Simulation summary

TiW2AlCo8 in P3m1 by EAM (force field) → G_H 60.21 GPa, E_Hill 162.4 GPa, elastic tensor component C11 274.4 GPa, elastic tensor component C12 134.0 GPa, elastic tensor component C13 128.6 GPa, elastic tensor component C33 279.5 GPa